Calculated properties

- Cu2ZnGeTeSe3 (P1): HSE03 (remark: doubtful: it includes the strain energy of another functional's geometry) energy of mixing from Cu2ZnGeTe4 and Cu2ZnGeSe4 in the I-4 structure 12.12 meV/atom